| Crystal | Symmetry | System | Theory | Remark | Result |
|---|---|---|---|---|---|
| amorphous In-Ga oxide (In:Ga = 1:2) | - | O atom (bonded to 3 In and 1 Ga; 2.67 Å from the defect) at an O vacancy (charge 0; the missing O was bonded to 1 In and 2 Ga; nearest metals Ga at 1.5 Å, In at 1.5 Å, Ga at 2.5 Å, Ga at 3.3 Å and In at 3.4 Å) | DFT (r2SCAN) | not checked against measurements; a learned potential made the glass; with the core hole its sign may differ | initial-state contribution to the O 1s binding energy shift from the average over O atoms in the defect-free film -0.31 eV; O 1s binding energy shift in the initial-state approximation, relative to the same atom without the defect -0.15 eV |
| theta-Al2O3 | C2/m, No. 12 | Si–Mg defect pair (Si_Al–Mg_Al), charge +1, spin 1/2, on the Al site with 4 O at a mean 1.77 Å and the Al site with 6 O at a mean 1.93 Å, about C1 symmetry | r2SCAN on HSE06 geometries | HSE06, which gave the structure, may spread the hole too far | N↑ − N↓ summed over all Al atoms -0.02 electrons; N↑ − N↓ summed over all Mg atoms 0.00 electrons; N↑ − N↓ summed over all O atoms 1.02 electrons; N↑ − N↓ summed over all Si atoms 0.00 electrons |
| aqueous reaction of water with the MoO3 model cluster MoO2(OH)-OMoO2OH that breaks the Mo–O bond | - | 1 further explicit water, in pure water, hydrolysis | ωB97M-V/SMD//B3LYP-D4 | this method missed its lab check; includes the metal's uptake of water; the metal may hold too few waters; forms with a further bridge, which can be much lower, were left out | complexation free energy at 25 °C (reactant complex minus separated reactants) -0.6 kJ mol⁻¹; Gibbs energy of the transition state relative to the separated reactants (Mo-O breaks and 2 H transfers, 25 °C) 36.1 kJ/mol; ΔG(separated reactants → product complex) at 25 °C 23.7 kJ mol⁻¹ |
| α-quartz GeO2 | - | Mg replacing Ge (Mg_Ge), net spin 1 μB at charge +1 and 0 μB at charge 0 | hybrid DFT (HSE06) | it has rearranged away from the named sites; the same atoms are lower as another defect | (+/0) CTL above the VBM 1.61 eV; (+/0) CTL below the CBM 3.97 eV |
| SiO2 (amorphous, surface OH: 4.1 nm⁻²) | - | band of the antisymmetric Si-Cl stretch of Cl bonded to Si (one mode per cell) at the reacting site before the step O-H* + O-Si(nPr)Cl2* → (O)2Si(nPr)Cl* + HCl (earlier: Si(nPr)Cl3 binds at O-H and loses Cl as HCl), 1.5 nm² cell | r2SCAN+rVV10 | not checked against measurements; one small patch, and a learned potential made the glass | infrared intensity I⊥ (per cell, field perpendicular to the surface plane) 6.3 km/mol |
| substitutional Ga on the Si site near the interface of SiO2 on the polar faces of GaN | - | 5.7 Å into the amorphous SiO2 from interface 2, the N face, (000-1), of GaN against SiO2, at a site bonded to 4 O | DFT (r2SCAN) | one site in one model; the same calculation in HSE06 missed its lab check | energy of the 0/-1 transition level relative to the valence-band edge of GaN 0.19 eV |
| SnS-type monolayer of SnSiS2 (Si and S above, Sn and S below) | - | in a form with no polar shift, on its own relaxed lattice | r2SCAN+rVV10 | not checked against measurements; the gap closes away from the polar form, so it's sensitive to the k-mesh | total energy with respect to the polar structure 347.70 meV per 4-atom cell |
| the reaction ScSi(s) + SiH3N(CH3)2(g) → ScN(s) + 2 SiC(s) + 9/2 H2(g) | - | - | r2SCAN+rVV10//rev-vdW-DF2 | not checked against measurements | reaction energy without zero-point or thermal corrections -2.72 eV; reaction free energy at 200 °C with each gas at 1 bar -5.01 eV; reaction free energy at 300 °C with each gas at 1 bar -5.34 eV; reaction free energy at 400 °C with each gas at 1 bar -5.68 eV |
| amorphous InGaZnO_x (In/Ga/Zn molar ratio 1/3/6) | - | Zn atom (bonded to 4 O; 3.18 Å from the defect) at an O vacancy (charge +2; the missing O was bonded to 1 Ga and 3 Zn; nearest metals Zn at 2.0 Å, Zn at 2.0 Å, Ga at 2.2 Å, Zn at 2.8 Å and Ga at 3.0 Å) | DFT (r2SCAN) | such values missed their lab check; a learned potential made the glass; includes a lasting rearrangement of the glass | C_Q (e²qQ/h) of ⁶⁷Zn -19.0 MHz; asymmetry ηQ of the quadrupole coupling tensor 0.57 |
| cubic Y2O3 | Ia-3, No. 206 | Si replacing Y (Si_Y), on the Y site with 6 O neighbours at a mean 2.28 Å, net spin 1 μB at charge +2 and 0 μB at charge +1 | DD-r2SCAN | - | (2+/+) CTL above the VBM 1.45 eV; (2+/+) CTL below the CBM 5.36 eV |
| beta-Si3N4 | - | Pd replacing Si (Pd_Si), charge +1, spin 1/2, about Cs symmetry, nucleus: Si with 4 N at 1.71 to 1.75 Å, 3.13 Å from the atom with the most spin | DD-PBE0 on HSE06 geometries | the isotropic part lacks core polarization | ²⁹Si a_iso -5.53 MHz; anisotropic ²⁹Si hyperfine constant b (A∥ = a + 2b) -1.42 MHz |
| otherwise clean Si(111)-2×2 with adatoms | - | reaction F* + H* → HF(g) (recombinative desorption) at an adatom and the nearest rest atom (Ge-F and Ge-H), 1.54 nm² cell | r2SCAN+rVV10 | this method missed its lab check on barriers | energy barrier 1.76 eV; reverse activation energy from the adsorbed products 0.39 eV |